LuRu (Pm-3m, cubic) | DFT (r2SCAN) | modulus of elasticity in shear: 57 GPa | Young's modulus of elasticity: 149 GPa
DyNi4P2 (P42/mnm, tetragonal) | DFT-PBE | modulus of elasticity in shear: 80 GPa | Young's modulus of elasticity: 207 GPa